With PW91, we obtain for the point defect Va_O (q = 0) (site 2 of 3) in WTi3O8 (Cmmm) (24-atom simulation cell) (remark: doubtful) a density of electronic states g(E) within roughly 0.4 eV on either side of the Fermi level of 0.527 states/eV per atom.
With GGA-PBEsol, we obtain for the point defect Al_i (q = 0) in α-AlF3 (R-3c) (32-atom simulation cell) a total spin magnetic moment of the cell of 1 μB and a highest spin magnetic moment among all atomic sites of 0.136 μB.